Computed values

compound & symmetry & case & functional & remark & result \\
\hline
ZrN & Fm-3m & vacancy-mediated migration of sodium, Zr-site substitutional–vacancy pair, vacancy also on the Zr site & r²SCAN & - & net Bader charge of the Na atom in the transition state 0.81 e; local magnetic moment on Na in the transition state 0.0 μ_B; V_rel (saddle point) 2.9 Å3; shortest Na–N separation in the transition-state geometry 2.22 Å; shortest Na–Zr separation in the transition-state geometry 2.55 Å \\
added Na atom in a-Y2Si2O7 & - & defect charge +1, energetically preferred site of each cell, arithmetic mean over cells & r²SCAN & a learned potential made the glass & net Bader charge of Na 0.90 e; net spin magnetization 0 μ_B \\
GaSb & F-43m & interstitial Na at the intrinsic stacking fault on (111), charge +1 & r²SCAN & - & sodium Bader net charge at the most energetically favourable site within the fault 0.82 e; nearest-neighbor distance of Na at the most stable fault site 2.895 Å; Q_Bader(Na), far from the fault 0.80 e; nearest-neighbor distance of Na far from the fault 2.798 Å \\
InP & F-43m & interstitial Na atom at a coherent twin interface on the (111) plane, ortho-twin, in the +1 charge state & r²SCAN (VASP) & - & sodium Bader net charge at the most energetically favourable site within the fault 0.8 e; closest sodium–phosphorus contact at the energetically preferred site inside the fault 2.774 Å; Q_Bader(Na), far from the fault 0.8 e; distance from Na to its nearest P neighbor in the bulk-like region far from the fault 2.624 Å \\
Na adatom on a free-standing 1H-MoS2 monolayer with a nearest-neighbour S divacancy in the top layer & - & deposited from above, final relaxed position & r²SCAN+rVV10 & - & net Bader charge of Na 0.89 e; Na magnetic moment (Hirshfeld) 0.01 μ_B; net spin magnetization 1 μ_B; nearest-neighbor Na–Mo distance 3.26 Å \\
an extra Na atom in amorphous Cu50Ta50 & - & relaxed from the largest voids, mean over sites & r²SCAN & a learned potential made the glass & Bader charge of Na at the saddle point of the lowest-barrier hop 0.72 e; V_Bader(Na) at the lowest-barrier saddle point 6.9 Å3; magnetic moment of Na at the saddle point of the jump with the lowest migration barrier 0.0 μ_B; distance from Na to its nearest atom at the easiest hop's saddle 2.38 Å \\
an extra Na atom in hydrogenated amorphous silicon carbonitride (SiCN:H) with 39% H & - & charge 0, mean over cells & r²SCAN & the glass is a bond-switching model; charge or spin leaves the guest in some cells & Na Bader charge, initial configuration of migration 0.76 e; net spin moment at the start of migration 1 μ_B; shortest interatomic distance to Na in the initial state of migration 2.42 Å; deformation energy of the glass, initial site of the hop 1.56 eV \\
CuAl2 & I4/mcm & sodium-for-aluminum substitution & r²SCAN & - & Na Bader charge 0.76 e; local magnetic moment on Na 0.0 μ_B; relaxation volume 8.4 Å3; shortest Na-Cu interatomic distance 2.72 Å; shortest Na-Al interatomic distance 2.92 Å \\
TiN & Fm-3m & sodium interstitial & r²SCAN & - & Na Bader charge 0.73 e; local magnetic moment on Na 0.0 μ_B; relaxation volume 17.6 Å3; shortest Na-N interatomic distance 1.99 Å; shortest Na-Ti interatomic distance 2.19 Å \\
an extra Na atom in amorphous Ta36Si14N50 & - & relaxed from the largest voids, mean over sites & r²SCAN & a learned potential made the glass & Na Bader charge at the local minimum 0.83 e; Bader atomic volume of Na in the relaxed resting position 7.2 Å3; local magnetic moment of Na in the relaxed position 0.0 μ_B; shortest interatomic distance from Na after relaxation 2.23 Å \\
ZnO & P6_3mc & (0001) intrinsic stacking fault of type I1 with an Na interstitial, net charge +1 e & r²SCAN & - & sodium Bader net charge at the most energetically favourable site within the fault 0.83 e; nearest-neighbor distance of Na at the most stable fault site 2.094 Å; Q_Bader(Na), far from the fault 0.82 e; nearest-neighbor distance of Na far from the fault 2.151 Å \\
added Na atom in a-Ta3N5 & - & defect charge +1, energetically preferred site of each cell, arithmetic mean over cells & r²SCAN & a learned potential made the glass & net Bader charge of Na 0.88 e; net spin magnetization 0 μ_B \\
added Na atom in a-TiO2 & - & defect charge +1, ensemble average over cells & r²SCAN & a learned potential made the glass & Na Bader charge, initial configuration of migration 0.89 e; net spin moment at the start of migration 0 μ_B; shortest interatomic distance to Na in the initial state of migration 2.24 Å; deformation energy of the glass, initial site of the hop 0.37 eV \\
WC & P-6m2 & vacancy-mediated migration of sodium, W-site substitutional–vacancy pair, vacancy also on the W site & r²SCAN & - & Bader charge on Na in the most stable configuration 0.79 e; local magnetic moment on Na in the most stable configuration 0.0 μ_B; ground-state relaxation volume 2.6 Å3; closest Na-C contact in the lowest-energy structure 2.32 Å; closest Na-W contact in the lowest-energy structure 2.95 Å \\
single Na atom on S-deficient freestanding monolayer 1T-HfS2, one S atom removed from the top surface & - & landing site for approach from below & r²SCAN+rVV10 & - & net Bader charge of Na 0.90 e; Na magnetic moment (Hirshfeld) 0.00 μ_B; net spin magnetization 1 μ_B; nearest-neighbor Na–S distance 2.74 Å \\
α-quartz SiO2 & - & sodium interstitial next to a germanium-for-silicon substitution, charge +1, atom: Na with 6 O at 2.18 to 2.50 Å and 2 Si at 2.79 to 2.82 Å, part of the defect & r²SCAN & - & ground-state Bader charge of Na 0.87 e \\
single Na impurity in phosphosilicate glass at 1 P : 8 Si & - & defect charge +1, ensemble average over cells & r²SCAN & the glass is a bond-switching model & Na Bader charge, initial configuration of migration 0.92 e; net spin moment at the start of migration 0 μ_B; shortest interatomic distance to Na in the initial state of migration 2.21 Å; deformation energy of the glass, initial site of the hop 0.34 eV \\